formula, space group, functional, remark, energy of mixing from Nb2Co2Al and Nb2Ru2Al in the Immm structure [meV/atom]
monoclinic Al₂RuCo₃Nb₄, "C2, No. 5", PET-OMat-S (machine-learned potential), doubtful: the cell and its end members may not have kept one structure, 4.338